Simulation summary

[r²SCAN+U] MgNb3O5 (P-1): volume per atom = 12.8 Å3/atom
[r²SCAN+rVV10] KAl3SnP4 (P3m1): r2SCAN phonon thermal conductivity in the a direction at 300 K from Boltzmann transport theory = 15.26 W m-1 K-1, lattice thermal conductivity along the b axis at 300 K (BTE, r2SCAN) = 15.26 W m-1 K-1, lattice contribution to the c-axis thermal conductivity at 300 K from Boltzmann transport theory at the r2SCAN level = 1.14 W m-1 K-1, MFP below which phonons contribute 50% of κ_lat at 300 K (r²SCAN, BTE) = 31.4 nm, r2SCAN-BTE orientationally averaged lattice thermal conductivity at 300 K in the isotopically pure limit = 10.76 W m-1 K-1, r2SCAN BTE 4ph share of heat-carrying phonon scattering at T = 300 K = 11.5 %